Calculated properties

Compound & Symmetry & System & Functional & E_surf [J/m^2] \\
\hline
La3Co & Pnma & (001) surface, 13.0 Å film & DFT-PBEsol & 1.02 \\